PBE run on Pb2SO, 2D slab (remark: doubtful) finished: lattice parameter a = 4.614 angstrom
PBEsol run on In2GaAsSb2 (P3m1), (11-20) surface, 9.0 Å film finished: E_vac − E_CBM = 4.00 eV